First-principles data

Calculations on a surface Si atom (bonded to 3 Si, and to Hf of the adsorbate; 0.2 Å above the adsorbate-free surface's top heavy atom) beside the adsorbed product of the step Si-H* + HfCp(NMe2)3 → Si-Hf(C5H5)(NMe2)2* + HNMe2 on Si(100)-(2×1), with one H on each dimer atom (coverage 0.85 per nm²) with PBEsol ΔSCF on r²SCAN+rVV10 geometries (remark: its lab check passed, but had no case like this; the product may have lower forms) yield a core-level Si 2p3/2 binding energy (from the vacuum level of the adsorbate-free surface, calibrated to one measured line) of 103.72 eV and a core-level Si 2p3/2 binding-energy shift (relative to the substrate's own line) of -0.27 eV.

Calculations on a surface Si atom (bonded to 3 O and C; 2.2 Å below the surface's top heavy atom; one of 4 alike) of (101)-oriented α-cristobalite SiO2 with 4.9 × 10¹⁴ surface Si-CH3 groups/cm² with PBEsol ΔSCF on r²SCAN+rVV10 geometries (remark: its lab check passed, but had no case like this) yield a core-level Si 2p3/2 binding energy (from the vacuum level, calibrated to one measured line) of 106.84 eV and a core-level Si 2p3/2 binding-energy shift (relative to the substrate's own line) of -0.37 eV.

Calculations on a surface Si atom (bonded to 3 Co and 2 Si, and to Cl and Ti of the adsorbate; level with the adsorbate-free surface's top heavy atom; one of 2 alike) beside intact adsorbed TiCl4 on bare CoSi2(111), ending in a Si-Co-Si trilayer (coverage 0.91 per nm²) with RPBE ΔSCF on r²SCAN+rVV10 geometries (remark: its lab check passed, but had no case like this; at best metastable, as a reacted form is lower) yield a core-level Si 2p3/2 binding energy (from the Fermi level, calibrated to one measured line) of 99.59 eV and a core-level Si 2p3/2 binding-energy shift (relative to the substrate's own line) of 0.09 eV.

Calculations on a surface Si atom (bonded to 4 Ni and Si, and to Si of the adsorbate; 0.1 Å above the adsorbate-free surface's top heavy atom) beside reacted SiMe2Cl2 (split into C2H6ClSi (on Ni and Si) and Cl (on Si)) on clean NiSi(010) surface (indexed in Pnma with b as the shortest axis) (θ = 0.89 nm⁻²) with PBEsol ΔSCF on r²SCAN+rVV10 geometries (remark: its lab check passed, but had no case like this; the thin slab distorts; the surface is metastable, as it has a lower form; other products may be lower) yield a core-level Si 2p3/2 binding energy (from the Fermi level, calibrated to one measured line) of 99.33 eV and a core-level Si 2p3/2 binding-energy shift (relative to the substrate's own line) of -0.44 eV.